Computed values

## Nb3WSe2S6 [Imm2]
r²SCAN, from the optical spectrum results
plasma energy of the free electrons: 2.46 eV

## Tm$_5$S$_7$ [C2/m]
r²SCAN+rVV10, from the optical spectrum results
plasma energy of the free electrons: 2.30 eV

## Mn$_{12}$Ge$_5$ [I4/m], wavelength: 633, thickness: 10
r²SCAN, from the optical spectrum results
plasma energy of the free electrons: 2.04 eV

## Hf$_2$Ti$_2$C$_3$ [C2/m]
r²SCAN+rVV10, from the optical spectrum results
plasma energy of the free electrons: 3.60 eV

## Ho6Cu16Al7 [Fm-3m]
r²SCAN, from the optical spectrum results
plasma energy of the free electrons: 2.33 eV

## La$_5$GaTe$_4$ [I4/m]
r²SCAN+rVV10, from the optical spectrum results
plasma energy of the free electrons: 2.97 eV

## Sc$_4$GeTe$_3$ [P2/c]
r²SCAN, from the optical spectrum results
plasma energy of the free electrons: 2.92 eV

## Y3Ni4B4C3 [I4/mmm]
r²SCAN, from the optical spectrum results
plasma energy of the free electrons: 3.22 eV

## Ti2GaN [P63/mmc]
r²SCAN, from the optical spectrum results
plasma energy of the free electrons: 3.77 eV

## filled beta-Mn-type Mo$_3$Pd$_2$N
r²SCAN, from the optical spectrum results
plasma energy of the free electrons: 1.48 eV

## Cu$_7$Al [Fm$\bar{3}$m]
r²SCAN, from the optical spectrum results
plasma energy of the free electrons: 7.91 eV

## TaFeGe [Pnma]
r²SCAN, from the optical spectrum results
plasma energy of the free electrons: 2.34 eV

## W$_3$Mn$_{20}$C$_6$ [R$\bar{3}$m]
r²SCAN, from the optical spectrum results
plasma energy of the free electrons: 1.31 eV

## Fe$_7$Ga [I4/mmm]
r²SCAN+rVV10, from the optical spectrum results
plasma energy of the free electrons: 4.64 eV

## CaTaB$_4$ [P6/mmm]
r²SCAN, from the optical spectrum results
plasma energy of the free electrons: 4.56 eV

## Chevrel-phase Mo$_3$Te$_4$
r²SCAN, from the optical spectrum results
plasma energy of the free electrons: 0.96 eV